Simulation summary

monoclinic GeSiCSn [Pm], biaxially strained by -1% in the (010) plane
functional: PBEsol
V/N: 17.9 Å^3/atom

trigonal La₃YO₆ [P3m1]
functional: MACE-MPA-0 (machine-learned potential)
V/N: 15.9 Å^3/atom

In4AlAs3Sb2 [Cm]
functional: PBE
V/N: 31.1 Å^3/atom

trigonal BAl₂P₃ [P3m1]
functional: MACE-MPA-0 (machine-learned potential)
V/N: 17.9 Å^3/atom